harmonic transition-state theory on RPBE//rev-vdW-DF2 gives CHNH2(a) → NH2(a) + CH(a) on the iridium (111) surface a log10 of the forward rate coefficient in s⁻¹ at 200 °C of 3.6, a log10 of the forward rate coefficient in s⁻¹ at 300 °C of 5.4, a log10 of the forward rate coefficient in s⁻¹ at 400 °C of 6.7 and a log10 of the reverse rate constant in s⁻¹ at 300 °C, per site at unit coverages of 2.5.
rev-vdW-DF2 predicts that GaCl3/NiSi(010), clean surface, Pnma setting (b shortest) (coverage 0.89 per nm², intact) (remark: not checked against measurements; may include a relaxation of the slab itself; partly dissociated, with a bond stretched by over 18%; the thin slab distorts; counts from the monomer, though the vapour can be largely dimers; the surface is metastable, as it has a lower form; at best metastable, as a reacted form is lower in r2SCAN+rVV10) has an E_ads (negative for stable adsorption) of -2.53 eV.
DFT-PBEsol gives a 4-atom tungsten nucleus on the clean monoclinic HfO2(-111) surface (lowest form found, unreacted with the surface) (remark: the same calculation in r2SCAN+rVV10 missed its lab check) an E_form per atom (vs. bulk metal) of 3.23 eV and an E_bind per atom, free-atom reference (positive = stable) of 5.92 eV.
r2SCAN+rVV10 predicts that the P adatom defect in free-standing monolayer MoSe2 (2H phase) has a ground-state charge for electron chemical potential at midgap of 0.00 e.
ωB97X-D3(BJ) predicts that gaseous InH2(NEtMe)⁺ (doublet, cation of: (ethylmethylamido)dihydridoindium) has a zero-point energy E_ZP of 3.304 eV.
CCSD(T)//ωB97X-D3(BJ) predicts that the gas-phase dissociation GeH3(SiMe3) → GeH3 + SiMe3 (remark: not checked against measurements) has a bond dissociation energy at 0 K of 3.26 eV.
ωB97M-V/C-PCM//B3LYP-D4 predicts that H3PO4-induced Al–O bond scission in Al(OH)2(H2O)-OSi(OH)3 (a cluster representing aluminum silicate) in water (3 further explicit waters, etchant at 1 mol/L, a path on which the metal first binds the new group) (remark: this method missed its lab check; the change with temperature is unreliable; the metal has fewer neighbors than in many solids, so may react far more easily than its film; the metal may hold too few waters; ωB97M-V's barriers on metals are below measured ones; forms with a further bridge, which can be much lower, were left out) has a log10(k_Eyring/s⁻¹) per bond at 80 °C with 1 mol/L etchant of 5.4 and a log10(k_Eyring/s⁻¹) per bond at 160 °C with 1 mol/L etchant of 6.7.
ωB97M-V/SMD//B3LYP-D4 gives the cleavage of the Ge–Ge bond in the Ge cluster model GeH2(GeH3)-GeH3 by aqueous OH⁻ (3 further explicit waters, etchant at 1 mol/L, direct path with no adduct) (remark: this method missed its lab check) a G(reactant complex) − G(separated reactants) at 25 °C of 33.0 kJ/mol, a ΔG of the intermediate vs. separated reactants (bond broken, new group bound to the center, 25 °C) of 82.0 kJ/mol, a Gibbs free energy of the second transition state (H transfer) relative to the separated reactants at 25 °C of 110.6 kJ/mol and a G(product complex) − G(separated reactants) at 25 °C of 36.5 kJ/mol.
ωB97M-V//ωB97X-D3(BJ) predicts that the gas-phase dissociation PhNO2⁻ → C6H4NO2⁻ (SMILES O=[N+]([O-])c1[c]cccc1) + H (parent molecule: nitrobenzene) (remark: not checked against measurements) has a ΔE of dissociation at 0 K of 3.89 eV.
DFT-r2SCAN gives an O atom (bonded to 1 Ga and 3 Zn; 3.85 Å from the defect) at an O vacancy holding one H (charge -1; as H on metal; the missing O was bonded to 1 Ga and 3 Zn; nearest metals Ga at 1.5 Å, Zn at 1.7 Å, Zn at 1.8 Å, Zn at 2.0 Å and Ga at 3.3 Å) in amorphous GaZnO_x (Ga/Zn = 1/1) (remark: such values missed their lab check; a learned potential made the glass; metals trap two of the electrons, and in HSE06 such forms are almost never as stable as charge +1) a ¹⁷O C_Q of -3.11 MHz and an EFG asymmetry parameter η of 0.50.
harmonic transition-state theory on r2SCAN+rVV10//rev-vdW-DF2 gives the reaction PtCl2(CO)2* + Si* → PtCl(CO)2* + SiCl* on Si-terminated PtSi(011) (axes b < a < c) (remark: the same calculation in rev-vdW-DF2 missed its lab check on barriers; a pose with a barely broken bond is lower; the saddle has no imaginary mode on a rigid slab) a 200 °C forward rate constant per site at unit coverages, log10(k/s⁻¹) of 10.6, a 300 °C forward rate constant per site at unit coverages, log10(k/s⁻¹) of 10.6 and a 400 °C forward rate constant per site at unit coverages, log10(k/s⁻¹) of 10.7.
r2SCAN-D4//ωB97X-D3(BJ) gives the gas-phase dissociative ionization e⁻ + Si2H5(NiPr2) → NiPr2 + Si2H5⁺ + 2 e⁻ (parent molecule: (diisopropylamino)disilane) (remark: not checked against measurements) a thermodynamic threshold (T = 0 K) of 11.10 eV.